Simulation summary

free-standing (011) slab of polar orthorhombic (Pca21) ZrO₂ with 8 cation layers, polar axis [001], substitutions of 2 F for one O, 1 per side per 38 Å², surfaces named by the polarization before relaxation; r2SCAN+rVV10 (remark: not checked against measurements; the film left that phase as it relaxed, and what it became depends on the search); mean cation q_Bader (cation layer 1 from the +P face): 2.66 e; mean cation q_Bader (cation layer 2 from the +P face): 2.69 e; mean cation q_Bader (cation layer 3 from the +P face): 2.68 e; mean cation q_Bader (cation layer 4 from the +P face): 2.68 e; mean cation q_Bader (cation layer 5 from the +P face): 2.69 e; mean cation q_Bader (cation layer 6 from the +P face): 2.68 e
isolated slab with 6 metal-atom layers built from bulk P21/c HfO₂ in the (010) orientation, 2 O replaced by 2 F apiece on each surface per 26 Å² cell; r2SCAN+rVV10 (remark: not checked against measurements); average Bader charge per cation in cation layer 1 from each surface, both sides averaged: 2.73 e; average Bader charge per cation in cation layer 2 from each surface, both sides averaged: 2.65 e; average Bader charge per cation in cation layer 3 from each surface, both sides averaged: 2.65 e